DFT results

Crystal & Space group & System & experiment & Theory & Remark & Energy of formation [eV/atom] \\
\hline
Cd2Zn2S3Se & Pmm2 & - & - & PET-MAD-S 1.6+D3(BJ) (machine-learned potential) & - & -0.90 \\
InGa5Al2N8 & Cm & - & - & PBE+D3(BJ) & doubtful: it includes the strain energy of another functional's geometry & -0.64 \\
AuTaN2 & R-3m & - & - & DFT (PBEsol) & doubtful: it includes the strain energy of another functional's geometry & -0.72 \\
theta-tantalum nitride & P-6m2 & - & TaN (phase not stated): formation enthalpy -58.2 kcal/mol (298 K) & revTPSS & - & -1.21 \\
In6PAs3Sb2 & P3m1 & - & - & MACE-MPA-0 (machine-learned potential) & - & -0.02 \\
Fe3NiP4 & Pm & - & - & SevenNet-l3i5 (machine-learned potential) & - & -0.63 \\
Sc2InAl3N6 & C2/m & - & - & PET-OMat-S (machine-learned potential) & - & -1.04 \\
ordered In0.125Al0.875P & R3m & - & - & PET-MAD-S 1.6 (machine-learned potential) & - & -0.68 \\
Tl2LiFeF6 & P-3m1 & - & - & r2SCAN meta-GGA & doubtful: it includes the strain energy of another functional's geometry & -2.45 \\
ZnAl6SiN8 & Pm & - & - & PBE+D3 & doubtful: it includes the strain energy of another functional's geometry & -1.48 \\
tetragonal tin monophosphide & - & - & - & PBE+D3(BJ) & - & -0.06 \\
Y3Co2Sn5Ge2 & Cmmm & - & - & DFT (PBE) & - & -0.49 \\
PtHg4 & Im-3m & - & formation enthalpy -9.1 kcal/mol & RPBE & - & 0.04 \\
Ag2CdGeSe4 & P1 & - & - & AM05 & doubtful: it includes the strain energy of another functional's geometry & -0.27 \\
NaLiTa2O6 & Pmm2 & - & - & r²SCAN+rVV10 & doubtful: it includes the strain energy of another functional's geometry & -2.93 \\
ordered PbS0.5Se0.5 & - & sheet & - & LAK & doubtful: it includes the strain energy of another functional's geometry & -0.61 \\
Hf4FeP & P4/mcc & - & - & DFT (PBE) & - & -0.56 \\
Li2PtGa & F-43m & - & - & DFT (PBEsol) & - & -0.63 \\
ordered Hf0.5Zr0.5O2 & C2/m & - & - & WC & doubtful: it includes the strain energy of another functional's geometry & -3.50 \\
Sn6SSe3Te2 & Pm & - & - & DFT-LDA & - & -0.34 \\
TaNbN2 & Amm2 & - & - & DFT (PBEsol) & - & -1.37 \\
Ba2BiNbO6 & P4/mmm & - & - & DFT (PBE) & doubtful: it includes the strain energy of another functional's geometry & -2.40 \\
MoReS4 & P-6m2 & - & - & DFT-LDA & doubtful: it includes the strain energy of another functional's geometry & -0.76 \\
Mo3ReS8 & P-6m2 & - & - & DFT (PBE) & doubtful: it includes the strain energy of another functional's geometry & -0.77 \\
Ni3Pd & P-6m2 & - & - & DFT (PBE) & - & 0.09 \\
V3Pd12Ga & P-6m2 & - & - & DFT (PBE) & - & -0.31 \\
Pb3BiSb5Te12 & - & sheet & - & DFT (PBEsol) & - & -0.17 \\
CuAl3 & Pm-3m & - & - & PBE+D3(BJ) & - & -0.03 \\
AuGaS2 & P-3m1 & - & - & PET-OMat-S (machine-learned potential) & - & -0.07 \\
PbZnI4 & R-3m & - & - & DFT-LDA & - & -0.88 \\
CsInI2 & P-3m1 & - & - & r2SCAN meta-GGA & - & -1.24 \\
HfNbTi2O8 & Pmmm & - & - & revTPSS & doubtful: it includes the strain energy of another functional's geometry & -2.97 \\